- non-crystalline HfO₂ with 6.7 surface OH groups per square nanometer, H2 adsorbed on a full inhibitor layer of butylphosphonic acid (bound by BuPO3H2 + OH* → PC4H10O3* + H2O; 3.3 per nm²), 1.19 nm² cell: rev-vdW-DF2//r2SCAN+rVV10 (remark: r2SCAN+rVV10 missed its lab check on layers' densities and losses; one patch of a glass that a learned potential made) adsorption energy for molecular (undissociated) adsorption, negative if favourable -0.02 eV
- Ru(0001)/w-AlN(0001)/Ru(0001) junction in short circuit, 12 cation planes thick, hcp Ru strained to fit the film, abrupt single-domain model: HSE06 band edges on the r2SCAN+rVV10 line-up (remark: this method missed its lab check; sensitive to the k-mesh) electron SBH at the interface on the tail side of the polarization vector 3.13 eV, Φ_n (P pointing toward the interface) 3.30 eV, hole barrier height for polarization directed away from the interface 2.55 eV, depth of the valence-band maximum below the electrode Fermi level (P toward the interface) 2.38 eV
- Si0.5Ge0.5(100)-(2×1), with one F on each dimer atom, etch step (*Si)2(*SiF)GeF + F(g) → (*Si)2GeF2 + *SiF• (F• breaking the Ge-Si dimer bond, from the Ge side), at a site where one Ge atom starts bonded to F at 1.74, Si at 2.40, Si at 2.41, Si at 2.46 Å, 1.22 nm² cell: rev-vdW-DF2//r2SCAN+rVV10 (remark: r2SCAN+rVV10 missed its lab check on barriers; a barrierless path may exist; its electronic state is in doubt; one random arrangement of the alloy; semilocal DFT tends to lower or remove radicals' barriers) energy barrier from the start of the reaction path 0.17 eV, E_TS − E_separated reactants -3.03 eV, reverse barrier 0.31 eV
- H abstraction from HCOOH* by Me-amd* yielding HCOO* and HMe-amd* on the (111) surface of nickel, HMe-amd: N,N'-dimethylacetamidine, Me-amd: N,N'-dimethylacetamidinate: r2SCAN+rVV10//rev-vdW-DF2 (remark: not checked against measurements) energy of reaction with all species adsorbed separately -0.54 eV
- Ni3Si (Pm-3m), Ni on Si's site: RPBE + dilute-defect thermodynamics with r2SCAN vibrations (remark: not checked against measurements; uses lower magnetic states in which it wasn't relaxed) log10 c_eq (per lattice site) at 400 °C, stoichiometric composition -7.3, base-10 logarithm of the equilibrium number of defects per lattice site at 400 °C in off-stoichiometric material with 0.2 at.% excess nickel -2.7, base-10 logarithm of the equilibrium number of defects per lattice site at 400 °C in off-stoichiometric material with 0.2 at.% excess silicon -11.9
- gas-phase reaction Zr(OH) → Zr + OH: a collision-limit estimate on CCSD(T)//PBE0-D3(BJ) (remark: not checked against measurements; spin-orbit coupling is treated only roughly; a ground state's spin is unsure) upper bound on log10(k∞/s⁻¹) at 200 °C -40.3, upper bound on log10(k∞/s⁻¹) at 300 °C -30.5, upper bound on log10(k∞/s⁻¹) at 400 °C -23.6
- S in place of one Cu atom in the top plane of the Cu(110) surface: rev-vdW-DF2 (remark: metastable, as the impurity lies lower away from the site) z(S) − z(top atoms of clean surface) 0.04 angstrom, S off-centering distance 0.04 angstrom, distance from the sulfur atom to its nearest copper neighbor 2.50 angstrom, Bader charge on S -0.65 e, max. host atom displacement 0.05 angstrom
- diamond cubic silicon (Fd-3m, No. 227), pair made of a substitutional selenium dopant and an oxygen interstitial (Se_{Si}–Oᵢ), charge 0, atom: O with 2 Si at 1.61 to 1.63 Å, part of the defect: HSE06 ΔSCF on r2SCAN geometries (remark: such values missed their lab check; one k-point can split like atoms by about 0.3 eV) O 1s binding energy minus that of interstitial oxygen in charge state 0 0.36 eV
- third transition state in the aqueous cleavage of the Si-N bond of Si(NHSiH3)2F-NHSiH3 (a cluster model of silicon nitride) by water, 3 further explicit waters, in pure water, associative path; at this point: Si-N breaks: ωB97M-V/SMD//B3LYP-D4 WBI(Si–N_leaving) 0.19, intrinsic atomic orbital (IAO) charge on the Si center 1.83 e, intrinsic atomic orbital (IAO) charge of the departing nitrogen -0.98 e
- thermal ALD of NiAl on Al/Ni-terminated NiAl(110) from Ni(iPr-dad)2, then AlH(CH3)2, doses: 10 Pa for 2 s then 100 Pa for 10 s, with 5 s purges, iPr-dad: 1,4-diisopropyl-1,4-diazabutadiene: a mean-field microkinetic model on r2SCAN+rVV10//rev-vdW-DF2 (worse than guessing on published processes) (remark: this model missed its lab check; the model has no sink for the precursor's carbon, so any that stays limits growth; saturation is unsure, as dense layers rebuild the surface; no growth of NiAl, with solid AlN favoured; that may be false, as this functional puts deposition too far uphill; the co-reactant alone keeps depositing its own metal; not yet steady) net Al growth per cycle at 300 °C 0.34 atoms/nm², net Ni growth per cycle at 300 °C 0.00 atoms/nm²
- anatase TiO₂(001) hydroxylated to 4.7 terminal OH groups/nm², N atom (in C8H25HfN4; bonded to 2 C and Hf; one of 2 alike) of reacted Hf(NMe2)4 (turned into C8H25HfN4 (with H from the slab, on O and Ti)), coverage 0.78 per nm²: r2SCAN on r2SCAN+rVV10 geometries (remark: the real surface's full reconstruction is left out; other products may be lower) N Bader charge (ground state) -1.28 e, N Bader charge (core-hole state, incl. hole charge) -1.20 e, adsorbate's uptake of Bader electrons in response to core ionisation (overstates the charge transfer) 0.18, difference between the highest and lowest initial-state N 1s shifts of like atoms 0.25 eV
- splitting of surface-bound SiO into adsorbed oxygen and silicon atoms on Si-terminated tetragonal MoSi₂(112): rev-vdW-DF2 (remark: this method missed its lab check; the surface itself rearranges) forward activation barrier from the adsorbed reactant 0.84 eV
- distorted, bare (100) slab of cubic TaN, F atom (in C4F6; bonded to C; F-C 1.34 Å; one of 2 alike) of reacted octafluorocyclobutane (split into C4F6 (on Ta) and 2 × F (on Ta)), coverage 0.65 per nm²: r2SCAN ΔSCF on r2SCAN+rVV10 geometries (remark: not checked against measurements; the thin slab distorts; the surface is metastable, as it has a lower form; the slab is probably too thin, so it may be 0.4 eV off; other products may be lower) F 1s core-level shift (CLS) from F bound to C in gas-phase C₄F₈ after conversion to the vacuum scale by adding the adsorbate-free surface's work function -2.53 eV, initial-state component of the F 1s binding energy shift with respect to F bound to C in gaseous C₄F₈, vacuum-referenced by adding the adsorbate-free surface's work function -0.22 eV, final-state relaxation contribution to the F 1s chemical shift from fluorine bonded to carbon in the free C₄F₈ molecule, vacuum-referenced by adding the adsorbate-free surface's work function -2.31 eV
- gaseous GeHMe2Cl, name: chlorodimethylgermane: ωB97X-D3(BJ) ZPVE 2.268 eV
- Mo(110)-(2×1)-O (θ = 1/2, 3-fold hollow sites), As atom (in AsH; bonded to H, and to 3 Mo of the surface) of reacted AsH3 (split into AsH (on Mo) and 2 × H (on Mo)), coverage 0.89 per nm²: RPBE ΔSCF on r2SCAN+rVV10 geometries (remark: not checked against measurements; other products may be lower) As 3d5/2 chemical shift from arsenic bonded to 3 H in the free AsH₃ molecule, vacuum-referenced by adding the adsorbate-free surface's work function -3.57 eV
- the reaction RuCl2(CO)3* + B* → RuCl(CO)3* + BCl* on Ru(0001): rev-vdW-DF2 (remark: this method missed its lab check) barrier height from the separately adsorbed reactants 0.67 eV
- amorphous oxide with a metal composition of In:Ga:Zn = 4:1:1, O atom (bonded to 3 In and 1 Zn at 2.03 to 2.33 Å), defect-free, quenched sample 4: r²SCAN (remark: such values missed their lab check; a learned potential made the glass) ¹⁷O C_Q 1.92 MHz, EFG asymmetry parameter η 0.39
- Rh(acac)(CO) adsorbed on Al/Rh-terminated RhAl(110), acac: acetylacetonate: rev-vdW-DF2 (remark: this method missed its lab check) formation energy taking Rh(s), CH₄(g), H₂O(g) and H₂(g) as the reference states 5.46 eV
- amorphous oxide with a metal composition of In:Ga:Zn = 1:2:1, In atom (bonded to 5 O; 3.41 Å from the defect) at an O vacancy holding one H (charge +1; as H on metal; the missing O was bonded to 1 In and 2 Ga; nearest metals Ga at 1.9 Å, In at 2.0 Å, Ga at 2.9 Å, In at 3.1 Å and Zn at 3.3 Å): r²SCAN (remark: such values missed their lab check, which had only other elements; a learned potential made the glass; includes a lasting rearrangement of the glass) ¹¹⁵In quadrupolar coupling constant C_Q 173 MHz, EFG asymmetry parameter η 0.46
- amorphous SiO2 of low density, one Kr atom: transition-state theory on PBE0-D3(BJ) on r2SCAN+rVV10 geometries (remark: not checked against measurements; the glass is a bond-switching model; may hold only below about 10^5 Pa; uncertain by an order of magnitude or more; a real film may be far more permeable) common logarithm of the infinite-dilution permeability in mol m⁻¹ s⁻¹ Pa⁻¹ at T = 25 °C (median of 5 supercells) -16.7
- tetragonal PbTiO₃(001) thin film (space group P4mm) with platinum (001) top and bottom electrodes shorted together, 17 cation planes thick, ending in PbO, at -3% biaxial strain, fcc Pt strained to fit the film, abrupt single-domain model, planes counted from the interface that the polarization points away from: r2SCAN+rVV10 (remark: not checked against measurements) avg. cation Bader charge, cation plane no. 13 1.43 e, avg. cation Bader charge, cation plane no. 14 2.27 e, avg. cation Bader charge, cation plane no. 15 1.43 e, avg. cation Bader charge, cation plane no. 16 2.27 e, avg. cation Bader charge, cation plane no. 17 1.10 e
- non-crystalline InGaZnO₄ with 6.9 surface OH per nm², reaction O-Zr(NMe2)3* + H2O → O-Zr(NMe2)2(OH)* + HNMe2 (co-reactant's ligand exchange; following O-H* + Zr(NMe2)4 → O-Zr(NMe2)3* + HNMe2; the grafted Zr is bonded to one O and one OH of the surface), 1.16 nm² cell: transition-state theory on HSE06-D3(BJ)//r2SCAN+rVV10 (remark: r2SCAN+rVV10 missed its lab check on barriers; a higher saddle may lie on the way; a lower path may exist; one patch of a glass that a learned potential made) log10 k (s⁻¹) for barrier crossing from the adsorbed state, 400 °C 7.4
- D019 ZrNi₃, r2SCAN structure: r2SCAN + spin-orbit coupling specific Sharvin conductance, (0001) plane 0.337 ×10¹⁵ S/m², specific Sharvin conductance, (10-10) plane 0.177 ×10¹⁵ S/m², specific Sharvin conductance, (11-20) plane 0.178 ×10¹⁵ S/m², specific Sharvin conductance, (10-11) plane 0.270 ×10¹⁵ S/m²
- gas-phase reaction IrCp(C2H4)(CO) → IrCp(C2H4) + CO: a collision-limit estimate on CCSD(T)//PBE0-D3(BJ) (remark: not checked against measurements) upper bound on log10(k∞/s⁻¹) at 200 °C -8.9, upper bound on log10(k∞/s⁻¹) at 300 °C -4.2, upper bound on log10(k∞/s⁻¹) at 400 °C -0.9
- monoclinic P21/c HfO₂ with 18.8% cation-site Al doping and 4.69% of O sites vacant for charge compensation, stress-free, one quasi-random Hf26Al6O61 cell: GGA-PBEsol (remark: not checked against measurements; the polar phase is strongly distorted) ΔE vs. Pca2_1 -90.3 meV per formula unit
- the sublimation 1/2 Nb2Cl10(s) → NbCl5(g), molecular crystal, space group C2/m, 3 formula units per primitive cell: r2SCAN+rVV10//rev-vdW-DF2 (remark: the same calculation in rev-vdW-DF2 missed its lab check on differences between like compounds) magnitude of the static lattice energy (vibrations neglected) 88.5 kJ/mol, enthalpy of sublimation at 298 K 83.6 kJ/mol
- gas-phase elimination of an atomic hydrogen anion from WH₂Cl₃⁻ to leave WHCl₃: ωB97M-V//ωB97X-D3(BJ) (remark: not checked against measurements) 0 K dissociation energy 3.74 eV
- amorphous In-Ga-Zn oxide (In:Ga:Zn = 1:3:2), O atom (of a hydroxyl; neighbours Zn at 2.08 Å (which has 5 O), In at 2.27 Å (6 O), In at 2.32 Å (6 O); H at 0.971 Å; 0.97 Å from the defect) at interstitial H (charge +1; as a hydroxyl; nearest metals Zn at 2.4 Å, In at 2.5 Å, In at 2.8 Å, Ga at 2.9 Å and Zn at 2.9 Å): r2SCAN with a full core hole (remark: such values missed their lab check; a learned potential made the glass) shift in the O K-edge absorption threshold with respect to the same atom without the defect 2.12 eV, shift in the center of gravity of the O K-edge absorption relative to the same atom without the defect 0.85 eV
- the reaction N2* → 2 N* on Ru/Si-terminated CsCl-type RuSi(110): RPBE//rev-vdW-DF2 (remark: a much lower path may exist) forward activation barrier from the adsorbed reactant 3.06 eV, transition-state energy relative to the gas-phase reactant 2.93 eV
- reaction TiBr4* + Si* → TiBr3* + SiBr* on Si-terminated C49-TiSi2(021) (axes a < c < b): harmonic transition-state theory on rev-vdW-DF2 (remark: this method missed its lab check on barriers; the surface itself rearranges; the path may rise further; only an estimate, as no saddle converged) log10 of the reverse rate constant in s⁻¹ at 300 °C, per site at unit coverages 0.2
- gaseous propane (C3H8), C atom (bonded to 2 H and 2 C), isolated molecule: PBEsol ΔSCF on r2SCAN+rVV10 geometries C 1s core ionization energy (vacuum-level reference, calibrated using one measured peak) 290.74 eV, ΔE_B(C 1s) relative to C bound to 4 H in CH₄(g) -0.10 eV
- gas-phase electron-impact dissociative ionization e + BHI → BI⁺ + H + 2e: ωB97M-V//ωB97X-D3(BJ) (remark: not checked against measurements) thermodynamic energy threshold E_thr at 0 K 12.13 eV